Calculated properties

Task: estimate the LDA+SOC result for WAs (I4₁md).
Answer: volume 15.7 Å³ per atom

Task: estimate the PET-OMat-S (machine-learned potential) result for La₂S₂Te (P3̄m1).
Answer: elastic constant C44 28.95 GPa, Poisson's ratio (Hill average) 0.320, longitudinal speed of sound in a polycrystal 4.012 km/s, transverse speed of sound in a polycrystal 2.065 km/s and elastic Debye temperature 220.2 K

Task: estimate the bond-order (force field) result for Cd₄Te₃Se (P4̄3m).
Answer: volume 32.3 Å³ per atom

Task: estimate the DFT (PBEsol) result for CaPb2O5 (P-1).
Answer: electron effective mass 0.32 electron masses

Task: estimate the r2SCAN meta-GGA result for Mg₂VSb₃ (Cmc2₁) (in the unit cell of Mg₂PSb₃).
Answer: mean distance to the nearest neighbour 2.978 Å and mean distance from the V site to its 4 nearest neighbours 2.939 Å

Q: What does r2SCAN meta-GGA give for MgLa₂TiO₆ (R3̄)?
A: The formation energy is -3.63 eV per atom.

Q: What does PET-OMat-S (machine-learned potential) give for Mg3ZnSe2Te2 (R3m)?
A: The volume is 29.5 Å³ per atom.

Task: estimate the r2SCAN meta-GGA result for beta-MoB (Cmcm) (+0.5% biaxial strain in the (100) plane).
Answer: density of states within about 0.2 eV of the Fermi level 0.432 states/eV per atom, mean Fermi velocity 5.932 10⁵ m/s, energy relative to the unstrained cell 1.016 meV/atom and mean in-plane stress, positive in tension 3.114 GPa

Q: What does r2SCAN meta-GGA give for Ni₅AgCu₄Bi₂ (Cm) (in the unit cell of Ni₅AgCu₄Sn₂)?
A: The density of states within about 0.4 eV of the Fermi level is 0.512 states/eV per atom.

Q: What does r2SCAN meta-GGA give for BaCuMnSe₃ (P2₁/m)?
A: The magnetic moment is 0.67 μB per atom.

Task: estimate the r2SCAN meta-GGA result for Hg₄SSe₂Te (R3m).
Answer: calculated band gap 0.00 eV

Task: estimate the EAM (force field) result for Ta₆W (C2/m) ((010) biaxial strain, ε = +4.5%).
Answer: volume 18.2 Å³ per atom

Q: What does MACE-MPA-0 (machine-learned potential) give for Sr₂RhAl (R3m)?
A: The formation energy is -0.46 eV per atom.

Task: estimate the WC result for Zr₄O₂SbS (P6̄m2) (shear strain of +1.5% between the [0001] and [11̄00] directions).
Answer: density of states within about 0.2 eV of the Fermi level 0.515 states/eV per atom

Q: What does mBJ give for Rb₃IrH₆ (Fm3̄m) (at a pressure of 3 GPa)?
A: The calculated smallest direct gap is 4.306 eV.

Q: What does DFT (PBEsol) give for Ti₂MnAu₂CoAl₂ (P4̄m2) (remark: doubtful)?
A: The density of states within about 0.2 eV of the Fermi level is 0.519 states/eV per atom and the largest spin moment on one atom is 1.066 μB.

Q: What does DFT (PBEsol) give for Li₂AgF₃ (P3̄m1) (at a pressure of 1.5 GPa)?
A: The median energy of the optical transitions is 7.915 eV.

Task: estimate the DFT (PBEsol) result for Ti₄PtNiAl₆ (Imm2).
Answer: formation energy -0.55 eV per atom

Task: estimate the r2SCAN meta-GGA result for BiTaO4 (I41/amd).
Answer: formation energy -2.27 eV per atom

Task: estimate the HSE06 hybrid DFT result for In₇GaP₅Sb₃ (R3m) ((0001) biaxial strain, ε = +1.5%).
Answer: energy relative to the unstrained cell 4.838 meV/atom and mean in-plane stress, positive in tension 1.785 GPa

Q: What does r2SCAN+D3(BJ) give for LaHBrI (P-3m1)?
A: The bulk modulus is 23 GPa.

Task: estimate the DFT-LDA result for CaCrRh2 (P4/mmm) (at 6 GPa) (remark: doubtful).
Answer: volume 14.5 Å³ per atom

Q: What does rev-vdW-DF2 give for ZrSnPt₂Se₈ (P1) (ε_biax = +2% in the (001) plane, all other strains zero)?
A: The energy relative to the unstrained cell is 4.890 meV/atom and the mean in-plane stress, positive in tension is 1.695 GPa.

Q: What does r2SCAN meta-GGA give for Hf₄CN₃ (C2/c) (shear strain of +1.5% between the [010] and [100] directions)?
A: The mean distance to the nearest neighbour is 2.251 Å, the shortest distance from N to its first shell of neighbours is 2.253 Å and the longest distance from N to its first shell of neighbours is 2.310 Å.